* amorphous InGaZnO4, In atom (bonded to 5 O; 2.92 Å from the defect) at interstitial H (charge +1; as a hydroxyl; nearest metals Ga at 2.4 Å, In at 2.5 Å, In at 2.7 Å, In at 2.9 Å and In at 3.0 Å): HSE06 on r²SCAN geometries (remark: such values missed their lab check, which had only other elements; a learned potential made the glass; the sign means little, as η is near 1) ¹¹⁵In nuclear quadrupole coupling constant (C_Q) -301 MHz